TiMoSi in Pnma, (001) surface, 8.0 Å film by HISS → E_vac − E_F 4.50 eV
AuBi2As, (11-20)-oriented film, thickness t ≈ 10 Å (ordered-cell indices), Ag substitution at the outermost Au sites by HSE06 → average DOS within approximately ±0.2 eV of the Fermi level 0.331 states/eV per atom
orthorhombic ordered W0.1875Mo0.8125 in #38, neutral molybdenum monovacancy (site 2 of 7), 32 atoms/cell by PBEsol (remark: doubtful) → average DOS within approximately ±0.4 eV of the Fermi level 0.592 states/eV per atom
tetragonal Ti2CoPd (110) surface in #123, film 4.0 angstroms in thickness by PBEsol+DMFT → largest local d moment surviving at long times in the paramagnet 0.272 μ_B, largest instantaneous d-shell magnetic moment 1.671 μ_B, quasiparticle mass enhancement 1.267
tetragonal HfTaGe in #139 by N12 → average DOS within approximately ±0.4 eV of the Fermi level 0.472 states/eV per atom
rhombohedral NaN3 (10-10) surface in #166, film 5.3 angstroms in thickness by HSE12s → ionisation energy 5.03 eV
AlB2-type WB2 in #191 by MACE-MPA-0 (machine-learned potential) → C44 90.21 GPa, Poisson's ratio (Voigt–Reuss–Hill average) 0.271, polycrystalline longitudinal elastic wave velocity v_l 5.859 km s⁻¹, shear sound speed (polycrystalline) 3.283 km s⁻¹, θ_D^el 527.8 K
monoclinic LiPoO2Br (010) surface in #11, film 8.2 angstroms in thickness by mBEEF → CBM depth below vacuum 3.87 eV